Computed values

Formula  Method  Segregation energy from the bulk [eV]  Shift of the electron barrier [eV]
B substituting for Si in plane 4 (site 2, 4 Si neighbors) at the a-Ti$_{0.50}$Si$_{0.50}$/Si interface, sample 5  HSE06 (VASP, unrelaxed)  -0.89  0.743
P for Si in plane 5 (site 1, with 4 Si as neighbours) at a contact of amorphous Ti0.33Si0.67 on Si, sample 1  r2SCAN (VASP, unrelaxed, k points: 4)  -0.35  -0.997
P for Ge in plane 5 (site 3, with 3 Ge and 1 Si as neighbours) at a contact of amorphous Ti0.50(Si,Ge)0.50 on Si0.5Ge0.5, sample 9  r2SCAN (our DFT code, on VASP's structure)  -0.17  -0.780
substitutional Ga on Si site 1 (2 Ge and 2 Si neighbors) in layer 3 of the a-Ti$_{0.62}$(Si,Ge)0.38/Si$_{0.5}$Ge$_{0.5}$ interface (sample 1)  HSE06 + SOC  -0.4  0.446
As-on-Ge defect in atomic layer 2 (site 1, next to 2 Ge and 2 Si atoms) of the Si$_{0.5}$Ge$_{0.5}$/amorphous Ti$_{0.50}$(Si,Ge)0.50 junction, sample 2  HSE06 + SOC  -0.72  -0.065
As for Si in the film (site 11, with 6 Ti and 2 Si as neighbours) at a contact of amorphous Ti0.62Si0.38 on Si, sample 2  HSE06 + SOC  -0.77  -0.05